First-principles data

We ran mBJ on SnGe4Si7 (Cm) and found that its orientationally averaged effective hole mass (harmonic average) is 0.200 m0.

We ran PET-OMAD-S (machine-learned potential) on MgZn3O4 (Pm) (+0.75% biaxial strain in the (010) plane) and found that its strain-induced change in total energy is 0.866 meV/atom and its mean in-plane stress (negative in compression) is 1.576 GPa.

We ran DFT-PBE on a sheet of W3S4Se2 (remark: doubtful) and found that its conduction band minimum below the vacuum level is 4.0 eV.

We ran DFT-PBE on Cu6MgO4 (P63mc) (remark: doubtful) and found that its mean density of states in a window of roughly ±0.4 eV centred on E<sub>F</sub> is 0.204 states/eV per atom.

When HfO2 (P42/nmc) is calculated with DFT (LDA), the energy relative to the P21/c phase is 33.92 meV/atom.

We ran DFT (LDA) on Y6AlGaN8 (C2/m) and found that its volume is 13 Å3/atom.

We ran DFT-PBEsol on tetragonal Ca<sub>3</sub>BN<sub>3</sub> (P4/mmm, No. 123) (uniaxially strained by +1.5% along [100]) and found that its computed E<sub>g</sub>^dir is 0.448 eV.

When cubic HfZrBa<sub>2</sub>O<sub>6</sub> (Fm-3m, No. 225) is calculated with DFT-PBE, the orientationally averaged effective hole mass (harmonic average) is 1.152 m0.

We ran DFT-PBE on orthorhombic Al<sub>2</sub>O<sub>3</sub> (Pnnm, No. 58) and found that its distance from oxygen to the furthest atom in its first coordination sphere is 1.817 Å.

We ran LDA (VWN) on trigonal SnSSe (P3m1, No. 156) (remark: doubtful: the gap is so narrow that the bands may be inverted) and found that its orientationally averaged effective hole mass (harmonic average) is 0.594 m0.

We ran DFT-PBE on tetragonal Cu<sub>3</sub>AgCo<sub>4</sub> (I4/mmm, No. 139) (uniaxially strained by +2.4% along [001]) (remark: doubtful) and found that its mean transverse strain ε<sub>trans</sub> is -0.748 %.

We ran DFT-PBEsol on defect chalcopyrite ZnGa2S4 (I-4) (-1% uniaxial strain along [100]) and found that its orientationally averaged effective hole mass (harmonic average) is 0.505 m0, its strain-induced change in total energy is 0.358 meV/atom and its stress along the uniaxial loading direction (positive for tension) is -0.476 GPa.